Computed values

TaSi5C6 (space group P3m1), gallium-for-silicon substitution (site 4 of 5), site fraction 1/20
functional: DFT (PBEsol)
density of states within about 0.4 eV of the Fermi energy: 0.183 states/eV per atom

CoMnCTe (space group Pmn21), As substituting for C, 1 in 8
functional: DFT (PBEsol)
density of states within about 0.4 eV of the Fermi energy: 0.679 states/eV per atom
spin polarization near E_F: -9.73 %
net spin magnetisation per cell: 16.19 Bohr magnetons
maximum site-projected spin moment: 2.315 Bohr magnetons

shandite Ni3Sn2S2
functional: DFT (PBE)
remark: doubtful
density of states within about 0.4 eV of the Fermi energy: 0.485 states/eV per atom

TaNbVN3 (space group Amm2), C substituting for N (next to 2 Ta and 4 V), 6.67% C
functional: TPSS
remark: doubtful
density of states within about 0.4 eV of the Fermi energy: 0.214 states/eV per atom

V2TaNbO8 (space group C222)
functional: DFT (PBEsol)
remark: doubtful
density of states within about 0.4 eV of the Fermi energy: 0.509 states/eV per atom
spin polarization near E_F: 88.24 %

V3Cr (space group Fm-3m)
functional: BLYP
density of states within about 0.4 eV of the Fermi energy: 1.375 states/eV per atom

AlIn (space group R-3m), zinc-for-indium substitution, site fraction 1/16
functional: DFT (PBE)
remark: doubtful: the k-mesh, or the interpolation on it, may be too coarse
density of states within about 0.4 eV of the Fermi energy: 0.352 states/eV per atom

TaMoS3Te (space group P3m1)
functional: r²SCAN+D3(BJ)-ATM+SOC
remark: doubtful
density of states within about 0.4 eV of the Fermi energy: 0.357 states/eV per atom

Cr4GaAlC2 (space group P-6m2), cadmium-for-aluminum substitution, site fraction 1/4
functional: DFT (PBEsol)
density of states within about 0.4 eV of the Fermi energy: 0.859 states/eV per atom

MoP (space group P3m1), neutral O interstitial, under +1.2% of biaxial strain in the (0001) plane, 36-atom cell
functional: AM05
density of states within about 0.4 eV of the Fermi energy: 0.399 states/eV per atom

SnSi3Ge4 (space group P3m1), neutral silicon vacancy (site 1 of 3), supercell size: 32 atoms
functional: DFT-LDA
density of states within about 0.4 eV of the Fermi energy: 0.163 states/eV per atom

BaHg (space group R-3m)
functional: DFT (PBEsol)
density of states within about 0.4 eV of the Fermi energy: 0.735 states/eV per atom
directionally averaged bare plasma frequency: 5.096 eV
in-plane Drude plasma frequency: 5.105 eV
c-axis Drude plasma frequency: 5.079 eV
mean ρ_0 × λ over crystal directions: 13.91 10⁻¹⁶ Ω m²
basal-plane ρλ: 13.85 10⁻¹⁶ Ω m²